Calculated properties

When Al3CuPd2 (P-3m1) is calculated with DFT (r2SCAN), the lattice constant a is 4.270 Å, the lattice constant c is 5.242 Å, the density is 7.168 g/cm³, the mean distance to the nearest neighbour is 2.596 Å and the shortest distance between two atoms is 2.588 Å.
We ran DFT-PBEsol on the point defect In_Sn in SnTaK2O6 (Fm-3m) (substituted fraction x = 1/4) and found that its density of states within about 0.4 eV of the Fermi level is 0.605 states/eV per atom.
We ran mBEEF on Ti substituting for V in VWMoMn (F-43m) (1 in 8) (remark: doubtful: it includes the strain energy of another functional's geometry) and found that its substitution energy is -0.7 eV.
When the point defect Ge_In (site 1 of 2) in AlGaInSb3 (P3m1) (substituted fraction x = 1/6) is calculated with r2SCAN+SOC (remark: doubtful: it includes the strain energy of another functional's geometry), the substitution energy is 1.1 eV.
When the neutral point defect V_Ga (site 2 of 4) in AlGa4InSb6 (Pm) (24-atom simulation cell, with respect to the elemental phases) is calculated with r2SCAN+D4 (remark: doubtful: it includes the strain energy of another functional's geometry), the formation energy is 2.5 eV.
We ran SCAN+rVV10 on SrLi2Na2P2(11-20) (R-3m) (film thickness 6.6 Å) and found that its electron affinity is 2.7 eV.
We ran SCAN+rVV10 on a (11-20) slab of VTa2C2 (film thickness ~9 Å, plane indexed on the ordered lattice, Hf replacing the outermost Ta atoms) and found that its work function is 3.2 eV.
We ran DFT-PBEsol on the (010) surface of SrPtZn (Pnma) (8.9 Å film) and found that its surface energy is 1.0 J/m².
When the point defect Pb_Ga in GaCdNO (Pca2_1) (substituted fraction x = 1/8) is calculated with hybrid DFT (HSE06), the substitution energy is 3.8 eV.
When the neutral point defect Fe_Si in Fe4Nb5Si4 (I4/m) (calculated in a cell of 26 atoms) is calculated with hybrid DFT (HSE06), the density of states within about 0.4 eV of the Fermi level is 0.392 states/eV per atom, the spin polarisation near the Fermi level is -0.92 %, the net spin moment of the cell is 24.35 μB and the largest spin moment on one atom is 2.955 μB.
We ran hybrid DFT (HSE06) on Bi6Sn3Ce2La (C2/m) (remark: doubtful: it includes the strain energy of another functional's geometry) and found that its formation energy is -0.5 eV per atom.
We ran WC on the (110) surface of KTlCl2 (Fm-3m) (8.0 Å film) (remark: doubtful: it includes the strain energy of another functional's geometry) and found that its surface energy is 0.2 J/m².
We ran DFT (r2SCAN) on the neutral point defect V_Cu in In3Cu2 (P-3m1) (calculated in a cell of 30 atoms) and found that its density of states within about 0.4 eV of the Fermi level is 0.340 states/eV per atom.
We ran hybrid DFT (HSE06) on the neutral point defect Mg_i in SnInMg14 (P4/mmm) (calculated in a cell of 32 atoms) and found that its density of states within about 0.4 eV of the Fermi level is 0.351 states/eV per atom.
We ran EV93 on Pt3CoW2Ti2Si8 (C2/m) and found that its density of states within about 0.4 eV of the Fermi level is 0.458 states/eV per atom.
When the point defect Ge_Si (site 1 of 2) in Pt2Si (P-62m) (Ge doping level: 5.56%) is calculated with DFT-PBEsol, the lattice constant a is 6.510 Å, the lattice constant c is 3.537 Å, the mean distance from the doped site to its 9 nearest neighbours is 2.558 Å and the change in volume per atom is 0.406 %.